Computed values

We ran r2SCAN+rVV10 on a surface Ru atom (bonded to 2 H and 9 Ru, and to O of the adsorbate; level with the adsorbate-free surface's top heavy atom; one of 3 alike) beside reacted atomic O (turned into OH (with H from the slab, on Ru)) on H/Ru(0001) (1 ML, fcc hollow) (coverage = 0.99/nm2) (remark: other products may be lower) and found that its Ru-H bond distance is 1.89 Å, its shortest Ru-Ru bond distance is 2.62 Å, its max. Ru-Ru bond distance is 2.74 Å and its Ru(surface)-O(adsorbate) bond distance is 2.15 Å.